Computed values

| Formula | Symmetry | System | Theory | Remark | Result | lab value |
|---|---|---|---|---|---|---|
| KNa2BaFeTi3Si4O18 | P1 | - | r²SCAN+U | - | net magnetic moment 0.00 μB per atom | - |
| K$_2$PtC$_2$ | P$\bar{3}$m1, #164 | - | r²SCAN+rVV10 | - | density 4.26 g/cm³; energy above competing phases -35 meV/atom; cohesive energy 4.82 eV/atom | - |
| tetragonal FeSe | - | - | r²SCAN+rVV10 | - | formation energy -0.38 eV per atom | formation enthalpy -69 kJ/mol, or -0.358 eV/atom (298 K) |
| ScFe$_2$(100) | Fd$\bar{3}$m, #227 | - | r²SCAN | - | surface energy 2.01 J/m² | - |
| Zr$_5$Te$_6$ | P$\bar{3}$m1, #164 | - | r²SCAN+rVV10 | - | formation energy -1.06 eV per atom | - |
| murdochite-type Ni$_6$MnO$_8$ | Fm$\bar{3}$m, #225 | - | GGA-PBEsol | the magnetic order is undecided | largest atomic moment 2.38 μB; magnetisation 0.25 T; lead of parallel spins over the best other order -229 meV per magnetic atom | - |
| K$_3$Ag$_4$Te$_4$ | Pbam, #55 | - | r²SCAN+rVV10 | - | shear modulus 9 GPa; Young's modulus 25 GPa | - |
| ThFe$_5$ | P6/mmm, #191 | - | r²SCAN | - | density 9.27 g/cm³; energy above competing phases 17 meV/atom; cohesive energy 4.86 eV/atom; states at Fermi level 0.70 per eV per atom | - |
| CdZn$_4$Se$_5$ | R3m, #160 | - | a search for surface states (r²SCAN+rVV10) | may differ on a face or cut of like energy | computed semilocal surface band gap 1.40 eV | - |
| hexagonal Co$_3$N | - | - | r²SCAN | - | shear modulus 96 GPa; Young's modulus 248 GPa | - |
| γ-Ni(110) | - | no spin | r²SCAN | - | surface energy 2.71 J/m² | Ni (Fm-3m): mean surface energy 1.81 J/m² (at the melting point) |
| Hg$_3$ZnSe$_4$ | I$\bar{4}$2m, #121 | Fe in an interstitial position | r²SCAN+rVV10 | - | binding energy of one added Fe atom -1.86 eV; volume that one added Fe atom takes up 18.6 Å³; change of the cell's net moment with one Fe atom added 2.85 μB | - |